Computed values

## SiO2(101) (α-cristobalite, 4.9 single silanols/nm²), band of the antisymmetric N-C stretch of CH3 bonded to N (mixed with the rock of CH3 bonded to N; 2 modes per cell) at the reacting site after the step O-SiMe3* + Sn(NMe2)4 → O-Sn(NMe2)3* + SiMe3(NMe2) (earlier: SiMe3(NMe2) binds at O-H and loses NMe2 as HNMe2), 1.6 nm² surface cell
PBEsol results
remark: not checked against measurements; the product may have lower forms
infrared intensity (per cell, field normal to the surface): 73 km/mol